DFT results

amorphous SiO2 surface with an OH density of 4.1 nm⁻², reaction O-H* + SiH3(nBu) → O-SiH2(nBu)* + H2 (SiH3(nBu) = butylsilane), 1.45 nm² supercell, gas pressure 10 Pa by transition-state theory on optB88-vdW//r2SCAN+rVV10 (remark: r2SCAN+rVV10 missed its lab check on sticking probabilities; one patch of a glass that a learned potential made; the slab has a lower form) -> Arrhenius activation energy of the reaction from the adsorbed state (250 °C) 1.37 eV, log10 of the rate constant of the reaction from the adsorbed state in s⁻¹ (250 °C) -2.0, log10 of the reverse rate constant in s⁻¹ (250 °C) -12.7, log10 of the reaction probability per collision (250 °C) -11.3
O vacancy decorated with 2 H atoms near the amorphous HfO2/amorphous In2O3 interface, distance from interface 1 into the amorphous HfO2: 2.0 Å by TASK (remark: one site in one model; one charge is only metastable; the passivant doesn't stay bonded at the defect; the same calculation in HSE06 missed its lab check) -> transition level above valence band of amorphous In2O3 (+4/+2) 2.29 eV
β-Si3N4 (0001) facet functionalized with NH2 at 6.0/nm² and NH at 6.0/nm², Mo atom (in Cl3H3MoN2; bonded to N and 3 Cl, and to N of the surface) of the adsorbed product of the step N-MoCl4* + N2H4 → N-MoCl3(NHNH2)* + HCl (earlier: MoCl5 binds at N-H and loses Cl as HCl), adsorbed at an areal density of 0.67/nm² by PBEsol ΔSCF on r2SCAN+rVV10 geometries (remark: not checked against measurements; the product may have lower forms; about the mean of a spin-split line; functionals disagree widely; less sure for a transition metal in a compound) -> core-level Mo 3d5/2 binding-energy shift (relative to Mo bonded to 6 C in gaseous hexacarbonylmolybdenum) -1.21 eV
zinc-blende AlAs in F-43m, Ti on Al's site, with the pure elements as reservoirs by HSE (remark: a hybrid suits this metal reservoir poorly; not checked against measurements) -> formation energy with Fermi level in mid gap 0.62 eV, most stable charge with Fermi level in mid gap 0.00 e, formation energy with Fermi level at valence band top (charge +1) -0.03 eV, formation energy with Fermi level at valence band top (charge 0) 0.62 eV, formation energy with Fermi level at valence band top (charge -1) 2.34 eV
H + Cd system (two neutral atoms in free space), lowest electronic state obtained, classical binary collision, repulsive part of the potential only, energy in the centre-of-mass frame by scalar-relativistic ωB97M-V (remark: not checked against measurements) -> momentum-transfer cross section (at 100 eV) 1.07 Å², momentum-transfer cross section (at 300 eV) 0.523 Å², momentum-transfer cross section (at 1000 eV) 0.192 Å², momentum-transfer cross section (at 3000 eV) 0.0614 Å²
atomic H adsorbed on bare α-Al2O3(1-102), coverage 0.82 per nm² by RPBE-D3//r2SCAN+rVV10 (remark: not checked against measurements) -> adsorption energy (negative if bound) -0.81 eV, adsorption energy (against half a free H2 molecule) 1.48 eV
an O vacancy with added F near the interface of amorphous Al2O3 on amorphous SiO2, 0.6 Å into the amorphous Al2O3 from interface 1 by HISS (remark: one site in one model; not checked against measurements) -> binding energy (positive if bound) relative to a free F atom (charge 0 before and after) 4.03 eV
gaseous RuH3, name: ruthenium trihydride by CCSD(T)//ωB97X-D3(BJ) (remark: not checked against measurements) -> vertical ionization energy 8.86 eV, adiabatic ionization energy (the cation is rearranged) 7.80 eV, vertical electron affinity 1.00 eV
NbC in Fm-3m, interstitial Mo (Mo_{i}) diffusion by optB86b-vdW on r2SCAN geometries (remark: not checked against measurements) -> migration barrier (in all three dimensions) 0.27 eV, solution energy at the highest saddle (against bulk Mo) 9.66 eV
LuSi in Cmcm, single Lu self-diffusion hop by the vacancy mechanism, jump distance 3.43 Å, fractional displacement (0, -0.28, -0.5) by r2SCAN + a wind-force scattering model (remark: this method missed its lab check; its sign is often wrong in transition metals) -> electron-wind coefficient K, the wind's effective charge times the resistivity (negative if pushed along the electron flow) (current along the jump) -113 μΩ cm, electron-wind coefficient K, the wind's effective charge times the resistivity (negative if pushed along the electron flow) (current along b) -209 μΩ cm, electron-wind coefficient K, the wind's effective charge times the resistivity (negative if pushed along the electron flow) (current along c) 112 μΩ cm
a single Ti adatom on TiN(111), with a full layer of O in the places of the next N by RPBE (remark: the same calculation in r2SCAN+rVV10 missed its lab check on barriers; an idealized termination) -> hopping diffusion barrier in the easiest direction 1.261 eV
clean (0001) surface of ruthenium, reaction Ru(EtCp)2 → C14H17Ru* + H* (by C-H scission; Ru(EtCp)2 = bis(ethylcyclopentadienyl)ruthenium) at a full inhibitor layer of trimethoxy(propyl)silane (bound by Si(nPr)(OMe)3 → SiC6H15O3* + ½ H2; 1.9 per nm²), 1.57 nm² supercell, gas pressure 10 Pa by transition-state theory on optB88-vdW//r2SCAN+rVV10 (remark: not checked against measurements; an unconfirmed saddle; assumes that the H is carried off; with estimated vibrations) -> log10 of the net rate per site in s⁻¹, ignoring competing reactions (150 °C) -13.1, log10 of the net rate per site in s⁻¹, ignoring competing reactions (250 °C) -11.0, log10 of the net rate per site in s⁻¹, ignoring competing reactions (350 °C) -9.4